Simulation summary

Calculations on BaScAgS2Se [Cmcm] with B3LYP yield a calculated largest spacing between adjacent energy levels near the Fermi level of 2.478 eV and a calculated occupied-unoccupied gap of 2.478 eV.
With EAM (force field), we obtain for the (11-20) surface of Co6PdNi [P3m1] (5.0 Å film) a surface energy of 2.09 J/m2.